First-principles data

At the TASK level, gallium interstitial near the heterointerface of an amorphous Al2O3 film on amorphous InGaZn4O7 (located 1.0 Å inside the amorphous InGaZn4O7 layer from interface 1, coordinated by 5 O at charge +3 and by 3 O + 1 Zn at charge +1) (remark: one site in one model; shallow levels aren't counted; includes a wider rearrangement of the stack; the defect moves or rebonds away from this site) shows a most stable defect charge state with the Fermi energy at the amorphous InGaZn4O7 valence-band edge of 3 e and a charge state of lowest formation energy at the conduction band minimum of amorphous InGaZn4O7 of 1 e.